DFT results

r2SCAN gives CaAlSi (I41md) a volume per atom of 22.0 Å3/atom.

r2SCAN gives CaBC5 (No. 38) a minimum plasma energy over polarizations of 2.82 eV, a solar absorptance αs (flat surface) of 47 %, a plasmonic FOM (−Re ε/Im ε) at 532 nm of 0.00, a reflectance (532 nm) of 23 % and a luminous transmittance in daylight (10 nm film) of 88 %.